First-principles data

1. Mn2AlO6, film with its surfaces parallel to the (10-10) planes, about 8 Å thick (on the ordered crystal's own axes): LDA work function φ 6.24 eV
2. orthorhombic dinickel silicide(010) surface (Pmmn, #59), 7.5 Å film: r2SCAN+rVV10 work function φ 5.08 eV [experimental value: Ni2Si (Pnma): work function 4.9 eV]
3. YScIrZn (F-43m), (110) surface, 4.7 Å film: PBEsol work function φ 3.15 eV
4. orthorhombic ScNiGe(010) surface (Pnma, #62), 8.1 Å film: SCAN+rVV10 work function φ 4.08 eV